Q: What does r²SCAN shifted to the HSE06 gap give for KPdF4 (Cmcm)?
A: The a-axis refractive index at 589 nm is 3.66, the refractive index for 589 nm light polarised parallel to the b-axis is 1.71 and the refractive index n in the crystallographic c direction at λ = 589 nm is 2.48.

Task: estimate the r²SCAN+rVV10 shifted to the HSE06 gap result for Pu2Rb2Se6Ti (C2/m, no. 12).
Answer: 589 nm refractive index along an indicatrix axis inclined at 21° to b 2.28, n(589 nm) at 21° from the a axis 2.48 and RI at 589 nm (close to the ab-plane normal) 2.41